## NiRu₂Al₃ (Cmmm)
r²SCAN results
nearest-neighbour bond length d(Ru–Al): 2.50 angstrom
nearest-neighbour bond length d(Ni–Al): 2.55 angstrom

## gadolinium tantalate (GdTaO₄) (Cmc2₁)
r²SCAN results
nearest-neighbour bond length d(Ta–O): 1.88 angstrom
nearest-neighbour bond length d(Gd–O): 2.26 angstrom

## AlGeSe (R3̄m)
r2SCAN+rVV10 results
distance between nearest germanium atoms: 2.40 angstrom
nearest-neighbour bond length d(Al–Ge): 2.44 angstrom
nearest-neighbour bond length d(Al–Se): 2.47 angstrom

## C₁₀H₂₂MgO₂ (C2/c)
r2SCAN+rVV10 results
nearest-neighbour bond length d(H–C): 1.09 angstrom
nearest-neighbour bond length d(C–O): 1.44 angstrom
nearest-neighbour bond length d(Mg–O): 2.07 angstrom

## Zn₃CoFe₈O₁₆ (P4̄m2)
r2SCAN+U results
nearest-neighbour bond length d(Co–O): 1.97 angstrom
nearest-neighbour bond length d(Zn–O): 1.97 angstrom
nearest-neighbour bond length d(Fe–O): 2.03 angstrom

## Y₂ZrIn₃ (P4/mmm)
r²SCAN results
nearest-neighbour bond length d(Zr–In): 3.15 angstrom
nearest-neighbour bond length d(Y–In): 3.28 angstrom

## HfAlSi (Cmcm)
r²SCAN results
distance between nearest silicon atoms: 2.61 angstrom
distance between nearest aluminum atoms: 2.68 angstrom
nearest-neighbour bond length d(Hf–Si): 2.71 angstrom

## Ca₂(SO₃)(SO₄) (P1̄)
r²SCAN results
nearest-neighbour bond length d(S–O): 1.47 angstrom
nearest-neighbour bond length d(Ca–O): 2.32 angstrom

## ScMg₃Pd₂ (Fd3̄m)
r²SCAN results
nearest-neighbour bond length d(Sc–Pd): 2.70 angstrom
nearest-neighbour bond length d(Mg–Pd): 2.77 angstrom

## Ca₂CeThP₄ (P2/m)
r2SCAN+rVV10 results
nearest-neighbour bond length d(Ce–P): 2.86 angstrom
nearest-neighbour bond length d(Th–P): 2.89 angstrom
nearest-neighbour bond length d(Ca–P): 2.96 angstrom

## BaPd₃Ga (Cm)
r²SCAN results
nearest-neighbour bond length d(Pd–Ga): 2.48 angstrom
nearest-neighbour bond length d(Ba–Pd): 3.07 angstrom

## Sr₈Pd₂In (C2/m)
r²SCAN results
nearest-neighbour bond length d(Sr–Pd): 3.21 angstrom
nearest-neighbour bond length d(Sr–In): 3.52 angstrom